DFT results

Calculations on Hf₂OsTc (No. 225) (species: Sb) with r2SCAN yield an energy given off on taking up solid Sb of 0.25 eV per Sb atom and a weight gain in the first step of antimony uptake of 12.0 %.